an H interstitial in amorphous In-Ga-Sn-Zn-O with atomic ratio In:Ga:Sn:Zn = 2:1:1:2 (Fermi level at the conduction band minimum (CBM), statistics over 18 possible electron trap sites) was studied in DD-PBE0 (remark: a learned potential made the glass; not checked against measurements), where its percentage of sites with q = +1 as the lowest-energy charge state equals 89 % and its percentage of sites with q = -1 as the lowest-energy charge state equals 11 %.

Within DFT-r2SCAN, interstitial H in amorphous SnO2 (18 sampled sites that can trap electrons, Fermi level at the conduction band minimum) (remark: a learned potential made the glass; not checked against measurements) is found to have a percentage of sites with q = +1 as the lowest-energy charge state of 100 %.